DFT results

1. Au9In4 (P-43m), +3% biaxial strain in the (001) plane, other dimensions held: GGA-PBEsol calculated electronic band gap 0.00 eV
2. trigonal strontium ruthenium cobalt oxide SrRuCoO6 (P-31m, trigonal): GGA-PBEsol theoretical density 4.938 g/cm^3, mean nearest-neighbour (NN) spacing 1.942 angstrom, lattice parameter a 5.066 angstrom, length of lattice vector c 10.40 angstrom
3. tetragonal tantalum nickel silicide Ta2NiSi2 (P4/mbm, tetragonal): r²SCAN mean density of states in a window of roughly ±0.2 eV centred on EF 0.536 states/eV per atom, G_VRH 104.2 GPa, E_VRH 269.7 GPa, elastic stiffness c11 317.1 GPa, elastic stiffness c12 135.2 GPa, elastic stiffness c13 190.8 GPa
4. Sr2TaNbN2O4 (P4cc), at 2.5 GPa: DD-RSH-CAM calculated electronic band gap 3.29 eV
5. monoclinic magnesium lead mercury selenide MgPbHg6Se8 (Pm, monoclinic): PET-OMat-S (machine-learned potential) bulk modulus K 39 GPa
6. orthorhombic W-Mo-Co compound W2MoCo3 (Pmm2, orthorhombic), under 6 GPa pressure: rev-vdW-DF2 mean density of states in a window of roughly ±0.2 eV centred on EF 1.137 states/eV per atom
7. monoclinic rubidium nickel zinc oxide Rb2Ni2ZnO4 (C2/c, monoclinic): r²SCAN maximum local spin moment 1.590 Bohr magnetons
8. hexagonal plutonium trifluoride (PuF3) (P6_3/m, hexagonal): HSE maximum local spin moment 4.966 Bohr magnetons
9. tetragonal W-Au compound WAu4 (I4/m, tetragonal): r²SCAN bulk modulus K 189 GPa
10. Rb2Na3Br5 (C2/m), +1% uniaxial strain along [001]: r²SCAN (remark: doubtful: differences from other cells or methods may come from unequal k-meshes, smearings or other settings) CBM effective mass 0.37 m_0
11. tetragonal strontium copper germanide SrCu4Ge3 (P4/mmm, tetragonal), lattice parameters set to SrAg4Ge3 values: HSE mean density of states in a window of roughly ±0.2 eV centred on EF 0.355 states/eV per atom
12. Y2Co5P2 (P4/mmm): GGA-PBEsol elastic stiffness c33 218.2 GPa, elastic stiffness c44 96.06 GPa, maximum local spin moment 0.471 Bohr magnetons, Poisson's ratio νH in the Hill approximation 0.251, polycrystalline longitudinal elastic wave velocity vl 5.963 km s⁻¹, polycrystalline transverse sound velocity 3.437 km s⁻¹